r2SCAN+D3(BJ) run on monoclinic Bi2Sb2STe5 in P2/m, +1.5% biaxial strain in the (001) plane finished: energy relative to the unstrained cell = 3.272 meV/atom, mean in-plane stress, positive in tension = 1.077 GPa